Calculated properties

| compound | space group | system | functional | remark | surface formation energy [J m-2] |
|---|---|---|---|---|---|
| Mn8Co13As8 | I-4m2 | (001) surface | r²SCAN | - | 1.57 |
| monoclinic hafnium molybdenum silicide (Hf7Mo9Si8) | Pm, No. 6 | (001) surface plane | r²SCAN | - | 2.50 |
| orthorhombic MgGa2SeS3 | Pnma, No. 62 | (001) surface plane | r2SCAN+rVV10 | - | 0.20 |
| tetragonal Ti4Re3Pd intermetallic | P4/mmm, No. 123 | (101) surface plane | r²SCAN | - | 2.92 |
| tetragonal Ti6Ru3ZnAl2 intermetallic | I4/mmm, No. 139 | (116) surface plane | r²SCAN | - | 1.79 |
| tetragonal thallium copper zinc sulfide (TlCuZn14S16) | I-42m, No. 121 | (213) surface plane | r²SCAN | perhaps lowered by a distortion | 0.71 |
| Rb7LiHf22Te48 | P1 | (001) surface | r2SCAN+rVV10 | - | 0.16 |
| cubic ZrCu4Zn intermetallic | F-43m, No. 216 | (110) surface plane | r²SCAN | - | 1.86 |
| hexagonal rubidium hafnium niobium nitride (RbHf2NbN4) | P63mc, No. 186 | (0001) surface plane | r²SCAN | - | 0.18 |
| Ba2Ca3Si2N6 | C2/m | (11-3) surface | r²SCAN | - | 0.81 |
| trigonal Sc4Cu7Be intermetallic | P-3m1, No. 164 | (0001) surface plane | r²SCAN | - | 1.59 |
| monoclinic AuGa15As15I | Cm, No. 8 | (110) surface plane | r²SCAN | - | 0.51 |
| Sr3Ca3RhPd2 | P-62m | (21-30) surface | r²SCAN | - | 0.56 |
| tetragonal Li2Ba4Si4O12Te | I-42m, No. 121 | (100) surface plane | r²SCAN | - | 0.76 |
| triclinic FeW4(N3)23NBr | P1, No. 1 | (010) surface plane | r2SCAN+rVV10 | - | 0.09 |
| hexagonal cerium thorium oxide (CeThO4) | P63mc, No. 186 | (10-13) surface plane | r2SCAN+rVV10 | may be polar | 1.64 |